harmonic transition-state theory on RPBE//rev-vdW-DF2 predicts that the reaction SiCl* + H* → HCl* + Si* on Ni-terminated δ-Ni2Si(100) (axes b < a < c) has a log10 of the forward rate constant in site⁻¹ s⁻¹ at 200 °C and unit coverages of -3.7, a log10 of the forward rate constant in site⁻¹ s⁻¹ at 300 °C and unit coverages of -0.8 and a log10 of the forward rate constant in site⁻¹ s⁻¹ at 400 °C and unit coverages of 1.3.
harmonic transition-state theory on optB88-vdW//rev-vdW-DF2 predicts that SiI2OC(CH3)(CHC(CH3)(O))(a) → SiIOC(CH3)(CHC(CH3)(O))(a) + I(a) on CoSi (100) with Co/Si termination (remark: the same calculation in rev-vdW-DF2 missed its lab check on barriers; close to its periodic image, so may depend on the cell's size; only an estimate, as no saddle converged) has a log₁₀(k_−1/s⁻¹), reverse step, per site with θ = 1 for each reacting adsorbate, T = 300 °C of 9.6.
B2GP-PLYP-D3(BJ)//ωB97X-D3(BJ) predicts that the gas-phase dissociative ionization e⁻ + TaCl2(OMe) → TaCl(OMe) + Cl⁺ + 2 e⁻ (remark: not checked against measurements; a ground state's spin is unsure) has a thermochemical threshold at 0 K of 17.64 eV.
B3LYP-D4/C-PCM predicts that the first intermediate in the aqueous cleavage of the Si-O bond of Si(OH)2-O in the ring Si(OH)2O(Si(OH)2O)2 (a cluster model of strained SiO2) by acid hydrolysis with H3O⁺ (3 further explicit waters, etchant at 1 mol/L, associative path; at this point: adduct) has a Si–O distance to the leaving group of 1.660 Å.
RPBE//rev-vdW-DF2 gives CH3 adsorbed on Si-terminated PtSi(011) (axes b < a < c) (remark: the same calculation in rev-vdW-DF2 missed its lab check) an Ead (negative = bound) of -2.65 eV and a formation energy with CH4(g) and H2(g) as reference states of -0.28 eV.
transition-state theory on r²SCAN+rVV10 predicts that the reaction Mo(CO)6 → Mo(CO)5* + CO* at a full inhibitor layer of trimethylamine (bound by NMe3 → C3H8N* + ½ H2; 3.3 per nm²) on bare Mo(110) (1.54 nm² cell, gas at 10 Pa) (remark: not checked against measurements; from a constrained structure, not a true saddle; the rate leaves out the wait in a deeper state, so may be far too fast; the top may be a constrained point on the way into the layer; with estimated vibrations) has a log10 of the site-normalised net rate (s⁻¹) at 150 °C, parallel reactions not considered of 4.1, a log10 of the site-normalised net rate (s⁻¹) at 250 °C, parallel reactions not considered of 3.6 and a log10 of the site-normalised net rate (s⁻¹) at 350 °C, parallel reactions not considered of 2.9.
HSE06 predicts that column-ordered wurtzite AlN with dopants occupying complete c-axis columns (Mg on 25% and Zr on 25% of all cation sites) (fully relaxed Al24Mg12Zr12N48 supercell) (remark: the same calculation in r2SCAN+rVV10 missed its lab check) has an electromechanical coupling coefficient k_t² of 20.5 %.
r²SCAN molecular dynamics predicts that a recoiling O atom in Si2N2O (sinoite structure, axes c < b < a, bonded to 2 Si, 200-atom cell at 0 K, kicked about 3° off [0-10], 100° from pointing at a bonded neighbour) has a maximum kinetic energy of any atom other than the PKA at a recoil energy of 11.9 eV of 1.8 eV, a maximum kinetic energy of any atom other than the PKA at a recoil energy of 13.1 eV of 1.8 eV and a maximum kinetic energy of any atom other than the PKA at a recoil energy of 14.3 eV of 1.4 eV.
rev-vdW-DF2 gives the reaction Al(CH3CH(CH2)CH3)2(CH2CHCH2)* → Al(CH3CH(CH2)CH3)(CH2CHCH2)* + CH3CH(CH2)CH3* on Al/Rh-terminated RhAl(110) (remark: this method missed its lab check; a bond is so stretched that an adsorbate may be little more than its pieces; no saddle was found on the path) an Ea along the proposed path (from the adsorbed reactant) of 0.25 eV.
r²SCAN ΔSCF on r²SCAN+rVV10 geometries predicts that a Co atom (bonded to H and 2 C, and to 2 Si and Ti of the surface) of intact adsorbed CoCp2 on bare C54-TiSi2(001) (coverage 0.64 per nm²) (remark: not checked against measurements; the thin slab distorts; the surface is metastable, as it has a lower form; partly dissociated, with a bond stretched by over 18%; less sure for a transition metal in a compound) has a core-level Co 2p3/2 binding-energy shift (relative to Co bonded to 7 C in gaseous CoCp(CO)2, after adding the adsorbate-free surface's work function) of -4.62 eV, an initial-state part of the Co 2p3/2 shift (relative to Co bonded to 7 C in gaseous CoCp(CO)2, after adding the adsorbate-free surface's work function) of -1.41 eV and a final-state (screening) part of the Co 2p3/2 shift (relative to Co bonded to 7 C in gaseous CoCp(CO)2, after adding the adsorbate-free surface's work function) of -3.21 eV.
r²SCAN predicts that boron at the coincidence-lattice interface of rhodium (111) with the nitrogen-terminated (0001) face of WC-type TaN (1.00 nm² of interface per solute atom, surface cell ratio 16:13, relative rotation 13.9°, residual TaN strain 1.5% / 1.5%) (remark: this method missed its lab check; an idealized interface, with no sites tried inside the TaN; the host has moments that may be an artifact; the fracture surfaces are metastable) has a Rice-Wang ΔW_sep per solute, solute retained on the cleaved Rh surface (< 0 embrittling) of -0.08 eV and a Δ(2γ_int), solute on the Rh fracture surface of -0.01 J m-2.
r²SCAN predicts that interstitial Al in amorphous HfSiO4 (ensemble mean over amorphous models, lowest-energy site in each) (remark: not checked against measurements; a learned potential made the glass; a charge between them is left out, as it didn't stay on the guest) has a transition level (3+/+) above Ev of 3.31 eV.